Calculated properties

Task: estimate the r2SCAN meta-GGA result for an H atom (neighbours Ga at 1.59 Å (which has 3 O), Zn at 1.88 Å (4 O); nearest O at 2.59 and 2.79 Å) at an O vacancy holding one H (charge -1; as H on metal; the missing O was bonded to 1 In, 1 Ga and 1 Zn; nearest metals Ga at 1.8 Å, Zn at 2.1 Å, In at 2.6 Å, Zn at 2.7 Å and Zn at 3.3 Å) in InGaZnO4 with an amorphous structure (remark: such values missed their lab check, which had only other elements; a learned potential made the glass; it may ionize in a larger cell; metals trap two of the electrons, and in HSE06 such forms are almost never as stable as charge +1; includes a lasting rearrangement of the glass).
Answer: NQCC C_Q for ²H 0.074 MHz and electric field gradient asymmetry parameter 0.26

Q: What does HSE06 on r²SCAN geometries give for an H atom (neighbours Zn at 1.70 Å (which has 3 O), In at 1.98 Å (5 O), In at 2.28 Å (3 O); nearest O at 2.34 and 2.53 Å) at an O vacancy holding one H (charge -1; as H on metal; the missing O was bonded to 2 In and 1 Zn; nearest metals In at 1.7 Å, In at 2.1 Å, Zn at 2.1 Å, In at 3.4 Å and In at 3.5 Å) in amorphous oxide with a metal composition of In:Ga:Zn = 4:2:3 (remark: such values missed their lab check, which had only other elements; a learned potential made the glass; metals trap two of the electrons, and in HSE06 such forms are almost never as stable as charge +1)?
A: The NQCC C_Q for ²H is 0.048 MHz and the electric field gradient asymmetry parameter is 0.75.

Q: What does HSE06 on r²SCAN geometries give for an H atom (neighbours Zn at 1.64 Å (which has 2 O), Zn at 1.71 Å (4 O); nearest O at 2.57 and 2.82 Å) at an O vacancy holding one H (charge -1; as H on metal; the missing O was bonded to 4 Zn; nearest metals Zn at 1.1 Å, Zn at 1.6 Å, Zn at 2.2 Å, Zn at 3.2 Å and Zn at 3.3 Å) in amorphous oxide with a metal composition of In:Ga:Zn = 1:1:4 (remark: such values missed their lab check, which had only other elements; a learned potential made the glass; metals trap two of the electrons, and in HSE06 such forms are almost never as stable as charge +1; includes a lasting rearrangement of the glass)?
A: The NQCC C_Q for ²H is 0.068 MHz and the electric field gradient asymmetry parameter is 0.40.

Q: What does r2SCAN meta-GGA give for an H atom (neighbours Zn at 1.65 Å (which has 3 O), Zn at 1.89 Å (4 O); nearest O at 2.54 and 2.69 Å) at interstitial H (charge -1; as H on metal; nearest metals Zn at 1.7 Å, Zn at 1.9 Å, Ga at 2.4 Å, Ga at 3.2 Å and Zn at 3.3 Å) in amorphous Ga-Zn oxide (Ga:Zn = 1:1) (remark: such values missed their lab check, which had only other elements; a learned potential made the glass; usually not the lowest form at this charge)?
A: The NQCC C_Q for ²H is 0.046 MHz and the electric field gradient asymmetry parameter is 0.46.

Task: estimate the r2SCAN meta-GGA result for an H atom (neighbours Zn at 1.58 Å (which has 3 O), Zn at 1.86 Å (4 O); nearest O at 2.38 and 2.58 Å) at interstitial H (charge -1; as H on metal; nearest metals Zn at 1.6 Å, Zn at 1.9 Å, Zn at 2.8 Å, Zn at 3.0 Å and In at 3.1 Å) in amorphous oxide with a metal composition of In:Ga:Zn = 2:1:3 (remark: such values missed their lab check, which had only other elements; a learned potential made the glass; the structure isn't a minimum in HSE06; usually not the lowest form at this charge).
Answer: NQCC C_Q for ²H 0.084 MHz and electric field gradient asymmetry parameter 0.09

Task: estimate the LAK on r²SCAN geometries result for an H atom (neighbours Ga at 1.61 Å (which has 3 O), In at 1.92 Å (4 O); nearest O at 2.56 and 2.60 Å) at an O vacancy holding one H (charge +1; as H on metal; the missing O was bonded to 1 In, 2 Ga and 1 Zn; nearest metals Ga at 1.8 Å, Ga at 2.1 Å, In at 2.2 Å, Zn at 2.4 Å and Zn at 3.6 Å) in amorphous oxide with a metal composition of In:Ga:Zn = 1:2:1 (remark: such values missed their lab check, which had only other elements; a learned potential made the glass).
Answer: NQCC C_Q for ²H 0.081 MHz and electric field gradient asymmetry parameter 0.30

Task: estimate the LAK on r²SCAN geometries result for an H atom (neighbours In at 1.84 Å (which has 4 O), In at 2.05 Å (5 O); nearest O at 2.96 and 2.96 Å) at an O vacancy holding one H (charge -1; as H on metal; the missing O was bonded to 4 In; nearest metals In at 1.9 Å, In at 2.4 Å, In at 2.7 Å, In at 2.9 Å and In at 3.5 Å) in amorphous oxide with a metal composition of In:Ga:Zn = 2:1:1 (remark: such values missed their lab check, which had only other elements; a learned potential made the glass; it may ionize in a larger cell; metals trap two of the electrons, and in HSE06 such forms are almost never as stable as charge +1).
Answer: NQCC C_Q for ²H 0.059 MHz and electric field gradient asymmetry parameter 0.13

Q: What does LAK on r²SCAN geometries give for an H atom (neighbours In at 1.92 Å (which has 6 O), In at 1.93 Å (5 O); nearest O at 2.41 and 2.60 Å) at an O vacancy holding one H (charge -1; as H on metal; the missing O was bonded to 3 In; nearest metals In at 1.8 Å, In at 1.9 Å, In at 2.2 Å, In at 3.5 Å and In at 3.5 Å) in In2O3 with an amorphous structure (remark: such values missed their lab check, which had only other elements; a learned potential made the glass; it may ionize in a larger cell; metals trap two of the electrons, and in HSE06 such forms are almost never as stable as charge +1)?
A: The NQCC C_Q for ²H is 0.045 MHz and the electric field gradient asymmetry parameter is 0.43.

Task: estimate the LAK on r²SCAN geometries result for an H atom (of a hydroxyl; nearest O at 1.026 and 1.54 Å; its O has Ga at 1.84 Å (which has 4 O), Zn at 2.14 Å (5 O), In at 2.28 Å (4 O)) at interstitial H (charge -1; as a hydroxyl; nearest metals Ga at 2.4 Å, Ga at 2.6 Å, Zn at 2.6 Å, In at 2.7 Å and In at 2.8 Å) in amorphous oxide with a metal composition of In:Ga:Zn = 5:1:3 (remark: such values missed their lab check, which had only other elements; a learned potential made the glass; it may ionize in a larger cell; metals trap two of the electrons, and in HSE06 such forms are almost never as stable as charge +1; includes a lasting rearrangement of the glass).
Answer: NQCC C_Q for ²H 0.137 MHz and electric field gradient asymmetry parameter 0.08

Task: estimate the LAK on r²SCAN geometries result for an H atom (neighbours Ga at 1.55 Å (which has 3 O), Ga at 1.93 Å (4 O); nearest O at 2.42 and 2.47 Å) at an O vacancy holding one H (charge -1; as H on metal; the missing O was bonded to 3 Ga; nearest metals Ga at 1.3 Å, Ga at 1.6 Å, Ga at 2.6 Å, Ga at 3.5 Å and Ga at 3.5 Å) in Ga2O3 with an amorphous structure (remark: such values missed their lab check, which had only other elements; a learned potential made the glass; metals trap two of the electrons, and in HSE06 such forms are almost never as stable as charge +1).
Answer: NQCC C_Q for ²H 0.105 MHz and electric field gradient asymmetry parameter 0.03

Task: estimate the HSE06 on r²SCAN geometries result for an H atom (of a hydroxyl; nearest O at 0.970 and 2.01 Å; its O has Zn at 1.93 Å (which has 4 O), Zn at 2.01 Å (4 O)) at interstitial H (charge +1; as a hydroxyl; nearest metals Zn at 2.5 Å, Zn at 2.7 Å, Zn at 2.8 Å, Ga at 2.8 Å and Ga at 3.1 Å) in amorphous GaZnO_x (Ga/Zn = 1/2) (remark: such values missed their lab check, which had only other elements; a learned potential made the glass; includes a lasting rearrangement of the glass).
Answer: NQCC C_Q for ²H 0.282 MHz and electric field gradient asymmetry parameter 0.08

Q: What does r2SCAN meta-GGA give for an H atom (neighbours In at 2.05 Å (which has 4 O), In at 2.06 Å (4 O), In at 2.32 Å (5 O); nearest O at 2.62 and 2.62 Å) at an O vacancy holding two H (charge 0; as two H on metals; the missing O was bonded to 4 In; nearest metals In at 2.2 Å, In at 2.2 Å, In at 2.2 Å, In at 2.3 Å and In at 3.7 Å) in amorphous oxide with a metal composition of In:Ga:Zn = 4:1:1 (remark: such values missed their lab check, which had only other elements; a learned potential made the glass; includes a lasting rearrangement of the glass)?
A: The NQCC C_Q for ²H is 0.026 MHz and the electric field gradient asymmetry parameter is 0.55.

Q: What does LAK on r²SCAN geometries give for an H atom (neighbours Ga at 1.55 Å (which has 3 O); nearest O at 2.67 and 2.73 Å) at an O vacancy holding two H (charge 0; as two H on metals; the missing O was bonded to 1 Ga and 3 Zn; nearest metals Zn at 2.0 Å, Zn at 2.1 Å, Ga at 2.6 Å, Zn at 2.8 Å and Zn at 3.3 Å) in amorphous oxide with a metal composition of In:Ga:Zn = 1:3:6 (remark: such values missed their lab check, which had only other elements; a learned potential made the glass)?
A: The NQCC C_Q for ²H is 0.078 MHz and the electric field gradient asymmetry parameter is 0.03.

Q: What does LAK on r²SCAN geometries give for an H atom (neighbours Zn at 1.71 Å (which has 4 O), In at 1.87 Å (4 O); nearest O at 2.70 and 2.76 Å) at an O vacancy holding two H (charge 0; as two H on metals; the missing O was bonded to 2 In and 2 Zn; nearest metals In at 2.1 Å, Zn at 2.2 Å, Zn at 2.3 Å, In at 2.3 Å and Zn at 3.3 Å) in amorphous In-Zn oxide (In:Zn = 2:1) (remark: such values missed their lab check, which had only other elements; a learned potential made the glass)?
A: The NQCC C_Q for ²H is 0.078 MHz and the electric field gradient asymmetry parameter is 0.10.

Q: What does r2SCAN meta-GGA give for an H atom (neighbours In at 1.77 Å (which has 4 O), In at 2.05 Å (5 O); nearest O at 2.62 and 2.76 Å) at interstitial H (charge -1; as H on metal; nearest metals In at 1.8 Å, In at 2.0 Å, Ga at 3.3 Å, Ga at 3.4 Å and Ga at 3.5 Å) in amorphous InGaO_x (In/Ga = 3/1) (remark: such values missed their lab check, which had only other elements; a learned potential made the glass; usually not the lowest form at this charge; includes a lasting rearrangement of the glass)?
A: The NQCC C_Q for ²H is 0.055 MHz and the electric field gradient asymmetry parameter is 0.44.

Q: What does LAK on r²SCAN geometries give for an H atom (neighbours In at 1.81 Å (which has 5 O), In at 1.88 Å (4 O); nearest O at 2.61 and 2.64 Å) at an O vacancy holding two H (charge 0; as two H on metals; the missing O was bonded to 4 In; nearest metals In at 2.1 Å, In at 2.2 Å, In at 2.3 Å, In at 2.3 Å and In at 3.4 Å) in amorphous oxide with a metal composition of In:Ga:Zn = 10:1:1 (remark: such values missed their lab check, which had only other elements; a learned potential made the glass)?
A: The NQCC C_Q for ²H is 0.077 MHz and the electric field gradient asymmetry parameter is 0.15.